Within r2SCAN, F<sub>6</sub>FeW [Fm-3m] is found to have a largest spin moment on one atom of 3.804 μB. AlBInSb<sub>3</sub> [Pmn2<sub>1</sub>] was studied in PET-OMAD-S (machine-learned potential), where its formation energy equals 0.18 eV/atom. Al<sub>4</sub>GaInN<sub>6</sub> [Cm] was studied in r2SCAN, where its static dielectric constant equals 9.1. Co<sub>2</sub>Nb [Immm] was studied in PBEsol, where its density equals 9.318 g/cm³, its mean distance to the nearest neighbour equals 2.509 Å, its lattice constant a equals 2.683 Å, its lattice constant b equals 3.507 Å, its lattice constant c equals 7.985 Å and its mean distance from the Nb site to its 12 nearest neighbours equals 2.628 Å. Within r2SCAN, F<sub>2</sub>SeTh [Pmmn] (remark: doubtful: two programs disagree under PBEsol) is found to have a mean electron effective mass of 2.99 m_e. O<sub>3</sub>Rb<sub>2</sub>Te [P321] (-0.75% biaxial strain in the (0001) plane) was studied in PET-OMAD-S (machine-learned potential) (remark: without LO-TO splitting), where its highest zone-center phonon frequency equals 736 cm-1. HfTiLi2 [P4mm] (on the lattice of HfTiAg2) was studied in HSE06, where its density of states within about 0.2 eV of the Fermi level equals 0.602 states/eV per atom and its mean Fermi velocity equals 3.935 10⁵ m/s. AgCsF<sub>6</sub>Pb [P312] was studied in HSE06+BSE, where its binding energy of the lowest direct exciton equals 1.979 eV and its energy of the lowest bright exciton equals 1.478 eV. L12 CrPd<sub>3</sub> was studied in r2SCAN (remark: not the ground state), where its volume equals 14.7 Å³/atom. Pb<sub>2</sub>Se<sub>4</sub>SrTl<sub>2</sub> [C2/m] (on the lattice of Cs2SrPb2Se4) was studied in r2SCAN (remark: without LO-TO splitting), where its highest zone-center phonon frequency equals 165 cm-1. Within PBEsol, AgPd [Fd-3m] is found to have a volume of 15.5 Å³/atom. ILiMgTe [R3m] was studied in PBEsol (remark: without LO-TO splitting), where its highest zone-center phonon frequency equals 327 cm-1. Within PBEsol, Ba<sub>4</sub>Bi<sub>4</sub>InTl<sub>3</sub> [Cm] is found to have a mean distance from Bi to its 6 nearest neighbours of 3.290 Å. CdMgO<sub>3</sub>Zn [Imm2] was studied in PBEsol, where its lowest optical phonon at the zone centre (negative if imaginary) equals 80.51 cm⁻¹. Within MACE-MPA-0 (machine-learned potential), Hf3ZrNb2N6 [P-6m2] is found to have a volume of 11.4 Å³/atom. Sc3AlO [Cmmm] was studied in PBEsol, where its volume equals 16.6 Å³/atom.